crystal, space group, case, method, remark, E_surf [J/m^2]
intermetallic Zr6Ir7Ga16(100) surface, "Fm-3m, no. 225", -, r²SCAN, -, 1.64
FeAg18N6Se5O18(0001) surface, "P3, no. 143", -, r²SCAN, may be polar, 0.70
laurionite-type SrOHI(201) surface, -, -, r²SCAN, -, 0.28
Fe13Ge2 (iron germanide), "C2/m, no. 12", (310) surface plane, r²SCAN, -, 2.32
BaCa3Pb2O8, Pm, (010) surface, r²SCAN, -, 1.12
intermetallic Ag3AuCd(31-2) surface, "Cm, no. 8", -, r²SCAN, -, 0.87
TiMoN2 (titanium molybdenum nitride), "Pnma, no. 62", (011) surface plane, r²SCAN, -, 1.84
intermetallic SrPdCd4(150) surface, "Cmcm, no. 63", -, r²SCAN, -, 0.63
MgSe2O5(111) surface, "Pbcn, no. 60", -, r²SCAN, -, 0.38
RhGa15Ge4Sb8Te4, Cm, (311) surface, r²SCAN+rVV10, -, 0.72
Ga3LaCaOS6(010) surface, "P21, no. 4", -, r²SCAN, -, 0.74
Cu15Au4Ge, P4/mmm, (115) surface, r²SCAN, -, 1.26
LaNi2Si2 (lanthanum nickel silicide), "I4/mmm, no. 139", "(001) surface plane, spin-unpolarized", r²SCAN, -, 1.47
Ca2Pt4GaGe3 (calcium platinum gallium germanide), "P-4m2, no. 115", (102) surface plane, r²SCAN, -, 1.01
Cu2CdSnTeS3, Cm, (20-1) surface, r²SCAN+rVV10, may be polar, 0.56
Sc2WO6 (scandium tungsten oxide), "P42/mnm, no. 136", (211) surface plane, r²SCAN, -, 1.23
Hf4AlC3 (hafnium aluminum carbide), "P63/mmc, no. 194", (10-11) surface plane, r²SCAN, -, 2.31
intermetallic GdMgAu(11-21) surface, "P-62m, no. 189", -, r²SCAN, -, 1.03
MgTi11B24 (magnesium titanium boride), "R-3m, no. 166", (01-12) surface plane, r²SCAN, -, 3.69
Zr2I3Br(010) surface, "Pmn21, no. 31", -, r²SCAN, -, 0.19
NaHgGe (sodium mercury germanide), "P21/c, no. 14", (10-1) surface plane, LDA, -, 0.52
Ti3SnO (titanium tin oxide), "Pm-3m, no. 221", (100) surface plane, r²SCAN, -, 1.32
Rb8Na15AgSb8Se32, I-4, (101) surface, r²SCAN, -, 0.26
intermetallic Y3Au4Al7(132) surface, "Immm, no. 71", -, r²SCAN, -, 1.20